DFT results

Sb4O4BrF3 (space group Pc) by r2SCAN+rVV10 with the gap of HSE06, with independent particles → 193 nm k value of the film 1.13, n (film, λ = 193 nm) 2.19
CrTi2V2O8 (space group #1) by r2SCAN+U with the gap of HSE06, with independent particles → 193 nm k value of the film 1.09, n (film, λ = 193 nm) 2.41
CsTi2SbO6 (space group #11) by r2SCAN with the gap of HSE06, with independent particles → 193 nm k value of the film 1.01, n (film, λ = 193 nm) 2.07
LiCuInI3 (space group #63) by r2SCAN with the gap of HSE06, with independent particles → 193 nm k value of the film 1.54, n (film, λ = 193 nm) 2.03
Ca6MgPd2 (space group #71) by r2SCAN, with independent particles → 193 nm k value of the film 1.25, n (film, λ = 193 nm) 0.84
La3MoC3 (space group #176) by r2SCAN, with independent particles → 193 nm k value of the film 1.60, n (film, λ = 193 nm) 1.75
YScN2 (space group #166) by r2SCAN with the gap of HSE06, with independent particles → 193 nm k value of the film 1.18, n (film, λ = 193 nm) 2.66
In4GaN5 (space group #36) by r2SCAN with the gap of HSE06, with independent particles → 193 nm k value of the film 1.24, n (film, λ = 193 nm) 2.25